Simulation summary

According to DFT-r2SCAN, Y2Ag5PtP2 [Fmm2] has an average Ag nearest-neighbor distance of 2.641 Å.